| Crystal | Space group | Case | Theory | Remark | Theoretical band gap [eV] | lab value |
|---|---|---|---|---|---|---|
| MgCd3O4 | P3m1 | ε_[0001] = +1%, uniaxial | GLLB-SC | - | 1.42 | - |
| FeAs4 | C2/c | (100) in-plane biaxial strain of +4.5% | mBJ | - | 0.74 | - |
| V3Mn3Sn2 | Pm | at a pressure of 7.5 GPa | r2SCAN meta-GGA | doubtful | 0.00 | - |
| HfZrO4 | C2/c | - | LAK | - | 4.98 | - |
| WMo3S8 | P-6m2 | - | GFN1-xTB (tight binding) | doubtful: it relaxed to a cell whose proportions differ from the given one's by over 8% | 0.68 | - |
| Fe7Ru | P-6m2 | at a pressure of 4 GPa | optB88-vdW | doubtful | 0.00 | - |
| A-La2O3 | - | (0001) in-plane biaxial strain of +0.8% | HSE06@PBE | - | 5.66 | unstrained La2O3 (P-3m1): band gap = 6.0 eV |
| SrSe | Fm-3m | constrained to the SrS lattice | GW (G0W0@PBE) | - | 3.29 | unstrained SrSe (NaCl structure, Fm-3m): band gap = 3.81 eV (2 K, indirect, X-Gamma) |
| greenockite (CdS) | - | (0001) in-plane biaxial strain of +1.2% | TPSS | - | 1.40 | unstrained CdS (P63mc): band gap = 2.5 eV (298 K) |
| SiGe7 | P-43m | - | GW (G0W0@PBEsol) | - | 0.73 | - |
| WMoTe4 | P-6m2 | - | DFT-LDA | - | 0.68 | - |
| ZrSSe | - | free-standing 2D crystal, constrained to the PtSSe lattice | rSCAN | - | 0.65 | - |
| Pb3ZrTi2O9 | P4mm | - | GGA-PBE | - | 1.89 | - |
| wurtzite CdTe | - | - | PBE+D2 | - | 0.82 | CdTe (hexagonal, P63mc): optical gap = 1.41 eV (SILAR-grown polycrystalline film, 272 nm thick, grain size about 22 nm) |
| HfMoSe2Te2 | - | sheet | HSE06 hybrid DFT | - | 0.00 | - |
| VTiCN | P4/mmm | ε_[001] = -2%, uniaxial | DFT-LDA | - | 0.00 | - |